Within r²SCAN+rVV10, CsLaSe2 (R-3m, no. 166) (element: La) is found to have a main component V_zz of the lanthanum EFG tensor of 4.62 10²¹ V/m², a field-gradient asymmetry (V_xx − V_yy)/V_zz at the La nucleus of 0.00, a C_Q(¹³⁹La) of 23.02 MHz and a highest nuclear quadrupole resonance frequency of lanthanum-139 of 4.93 MHz.
Within DFT-r2SCAN, Ti2Mo2AlC3 (P6_3/mmc, no. 194) is found to have a spin polarization of the current (negative for minority spin) of 0.0 %, a minimum directional plasma frequency of 2.26 eV, a largest principal plasma frequency of 2.97 eV, a product of bulk resistivity and electron mean free path of 21.7 10⁻¹⁶ Ω m², a ρλ along the best axis of 18.3 10⁻¹⁶ Ω m² and a ρλ along the worst axis of 34.8 10⁻¹⁶ Ω m².
Within r²SCAN+D4, Zn2MoO4Br2 (C2, no. 5) is found to have an enthalpy of formation of -1.64 eV per atom.
Within DFT-r2SCAN, Fe7N (C2/m) is found to have an atomic volume of 11.1 Å3/atom.